Simulation summary

Q: What does r2SCAN+U give for trigonal B2CeO6Rb3 in P-3m1, No. 164?
A: The magnetisation is 0.057 T.

Q: What does r2SCAN+rVV10 give for C15H15CuNO5 in P21?
A: The magnetisation is 0.035 T.